compound & symmetry & functional & result \\
\hline
VMn3Co4 & I4/mmm & r2SCAN + spin-orbit coupling & MAE per unit volume -0.094 MJ/m³; anisotropy energy E_ani -0.0069 meV per magnetic atom \\
Y2V2Fe15 & R-3m & r2SCAN + spin-orbit coupling & MAE per unit volume 0.31 MJ/m³; anisotropy energy E_ani 0.030 meV per magnetic atom; magnetocrystalline anisotropy field μ₀H_A 0.54 T; dimensionless magnetic hardness (κ) 0.43; theoretical (BH)_max 384 kJ/m³ \\
Fe2CoRhP2 & Pmc21 & r2SCAN + spin-orbit coupling & MAE per unit volume 0.26 MJ/m³; anisotropy energy E_ani 0.055 meV per magnetic atom; magnetocrystalline anisotropy field μ₀H_A 0.98 T; dimensionless magnetic hardness (κ) 0.87; theoretical (BH)_max 85 kJ/m³ \\
MnNiS3 & R-3 & r2SCAN + spin-orbit coupling & MAE per unit volume 0.020 MJ/m³; anisotropy energy E_ani 0.0049 meV per magnetic atom \\
Ir4NiRh4 & I4/mmm & r2SCAN + spin-orbit coupling & MAE per unit volume -0.93 MJ/m³; anisotropy energy E_ani -0.71 meV per magnetic atom \\
BrSeV & C2/m & r2SCAN + spin-orbit coupling & MAE per unit volume 0.10 MJ/m³; anisotropy energy E_ani 0.045 meV per magnetic atom \\
Br6HfMn & P-31c & r2SCAN + spin-orbit coupling & MAE per unit volume -0.0033 MJ/m³; anisotropy energy E_ani -0.0049 meV per magnetic atom \\
Cr2Se4Zr & C2/m & r2SCAN + spin-orbit coupling & MAE per unit volume 0.012 MJ/m³; anisotropy energy E_ani 0.0054 meV per magnetic atom \\